Calculated properties

crystal; symmetry; system; method; density of states within about 0.2 eV of the Fermi level [states/eV per atom]
ordered CsTaTe0.5S0.5Se2; P1; on the lattice of Cs2V2TeSSe4; r2SCAN; 0.197